Calculated properties

* the aqueous cleavage of the Al-N bond of Al(OH)2(H2O)-NHAl(OH)2(H2O) (a cluster model of AlN) by acetic acid, 3 further explicit waters, etchant at 1 mol/L, a path on which the metal first binds the new group: ωB97M-V/C-PCM//B3LYP-D4 (remark: this method missed its lab check; no saddle was found, so a constrained structure stands in for it; includes the metal's uptake of water; the metal may hold too few waters; forms with a further bridge, which can be much lower, were left out) Gibbs energy of the second transition state relative to the separated reactants (Al-N breaks, 25 °C) 14.6 kJ/mol
* Si–Si bond-breaking reaction in H2O solution between the OH⁻ anion and a corner SiH-Si unit of the H-saturated Si10 cage representing a silicon (111) facet, 3 further explicit waters, etchant at 1 mol/L, associative path: ωB97M-V/C-PCM//B3LYP-D4 (remark: this method missed its lab check; no saddle was found, so a constrained structure stands in for it; in ωB97M-V/SMD it lies below a neighboring minimum, so is no barrier from that side) Gibbs energy of the second transition state relative to the separated reactants (Si-Si breaks, 25 °C) 17.4 kJ/mol
* aqueous reaction of water with the GaP model cluster Ga(OH)₂(H₂O)-PH₂ that breaks the Ga–P bond, 6 further explicit waters, in pure water, hydrolysis: PBE0-D3(BJ)/SMD//B3LYP-D4 (remark: this method missed its lab check; in ωB97M-V/SMD it lies below a neighboring minimum, so is no barrier from that side; includes the metal's uptake of water; the metal may hold too few waters) Gibbs energy of the second transition state relative to the separated reactants (Ga-P breaks, 25 °C) -3.1 kJ/mol
* aqueous-phase F⁻ plus NH₄⁺ step cleaving the Ge-Ge bond of GeH(GeH₃)(OH)-GeH₃ (cluster representation of germanium), 3 further explicit waters, etchant at 1 mol/L, its parts already together, direct path with no adduct: LC-ωPBE-D3(BJ)/SMD//B3LYP-D4 (remark: this method missed its lab check; no saddle was found, so a constrained structure stands in for it) Gibbs energy of the second transition state relative to the separated reactants (Ge-O forms, 25 °C) 135.0 kJ/mol